An ordered monolayer of the phosphonic acid C12H24F3O3P (R-PO(OH)2 → RPO3H* + H*, R = 12,12,12-trifluorododecyl, H* on a surface anion) on ZrO2(-111) (monoclinic, clean surface) (areal density 4.51 nm⁻², 2-molecule supercell) was studied in rev-vdW-DF2 (remark: a proton has passed between the heads, so the equation gives their average form), where its number of tail bonds in the gauche conformation equals 0 per cell, its avg. no. of bonds to substrate equals 1.5 per molecule and its average O–Zr bond length (molecule–surface) equals 2.18 Å.